{"compound": "underdense amorphous InGaZnO4 of density 4.75 g/cm³", "system": "In atom (bonded to 5 O at 2.06 to 2.22 Å), defect-free, quenched sample 3", "method": "r2SCAN with semicore states", "remark": "such values missed their lab check, which had only other elements; a learned potential made the glass", "quadrupole coupling C_Q of ¹¹⁵In [MHz]": 208}
{"compound": "amorphous In-Ga-Zn oxide (In:Ga:Zn = 2:2:1)", "system": "In atom (bonded to 6 O; 3.88 Å from the defect) at interstitial H (charge +1; as a hydroxyl; nearest metals In at 2.3 Å, Ga at 2.6 Å, In at 2.6 Å, In at 2.7 Å and Ga at 2.9 Å)", "method": "HSE06 on r2SCAN geometries", "remark": "such values missed their lab check, which had only other elements; a learned potential made the glass", "quadrupole coupling C_Q of ¹¹⁵In [MHz]": -158}
{"compound": "a-In–Ga–Zn–O with cation ratio In:Ga:Zn = 4:2:3", "system": "In atom (bonded to 6 O; 3.80 Å from the defect) at an O vacancy (charge 0; the missing O was bonded to 3 In and 1 Zn; nearest metals In at 1.7 Å, In at 2.1 Å, Zn at 2.4 Å, In at 2.7 Å and Zn at 3.1 Å)", "method": "HSE06 on r2SCAN geometries", "remark": "such values missed their lab check, which had only other elements; a learned potential made the glass; it may ionize in a larger cell", "quadrupole coupling C_Q of ¹¹⁵In [MHz]": -127}
{"compound": "In2O3 (amorphous)", "system": "In atom (with a share of the trapped electrons; neighbours O at 2.05, 2.07 and 2.29 Å; nearest metal In at 2.87 Å; 1.62 Å from the defect) at an O vacancy (charge 0; the missing O was bonded to 4 In; nearest metals In at 1.6 Å, In at 1.8 Å, In at 2.2 Å, In at 2.5 Å and In at 3.6 Å)", "method": "r²SCAN", "remark": "such values missed their lab check, which had only other elements; a learned potential made the glass", "quadrupole coupling C_Q of ¹¹⁵In [MHz]": -382, "field-gradient asymmetry η": 0.84}
{"compound": "amorphous In-Ga-Zn oxide (In:Ga:Zn = 5:1:3)", "system": "In atom (bonded to 6 O; to 5 O without the defect; 2.77 Å from the defect) at interstitial H (charge -1; as a hydroxyl; nearest metals Zn at 2.4 Å, Ga at 2.5 Å, In at 2.6 Å, In at 2.7 Å and In at 2.8 Å)", "method": "HSE06 on r2SCAN geometries", "remark": "such values missed their lab check, which had only other elements; a learned potential made the glass; metals trap two of the electrons, and in HSE06 such forms are almost never as stable as charge +1", "quadrupole coupling C_Q of ¹¹⁵In [MHz]": 127}
{"compound": "a-In–Ga–Zn–O with cation ratio In:Ga:Zn = 3:1:2", "system": "In atom (bonded to 6 O at 2.05 to 2.48 Å), defect-free, quenched sample 5", "method": "LAK on r2SCAN geometries", "remark": "such values missed their lab check, which had only other elements; a learned potential made the glass", "quadrupole coupling C_Q of ¹¹⁵In [MHz]": -281}
{"compound": "In-Ga-O in the amorphous phase (In:Ga at. ratio 3:1)", "system": "In atom (bonded to 5 O; to 6 O without the defect; 2.97 Å from the defect) at an O vacancy holding one H (charge +1; as H on metal; the missing O was bonded to 4 In; nearest metals In at 2.1 Å, In at 2.2 Å, In at 2.3 Å, In at 3.0 Å and Ga at 3.3 Å)", "method": "r²SCAN", "remark": "such values missed their lab check, which had only other elements; a learned potential made the glass; the sign means little, as η is near 1", "quadrupole coupling C_Q of ¹¹⁵In [MHz]": 278, "field-gradient asymmetry η": 0.98}
{"compound": "a-In–Ga–Zn–O with cation ratio In:Ga:Zn = 3:1:1", "system": "In atom (bonded to 4 O; to 5 O without the defect; 2.64 Å from the defect) at an O vacancy (charge 0; the missing O was bonded to 2 In and 1 Ga; nearest metals Ga at 1.6 Å, In at 1.9 Å, In at 2.6 Å, In at 3.5 Å and In at 3.7 Å)", "method": "LAK on r2SCAN geometries", "remark": "such values missed their lab check, which had only other elements; a learned potential made the glass; it may ionize in a larger cell", "quadrupole coupling C_Q of ¹¹⁵In [MHz]": 385}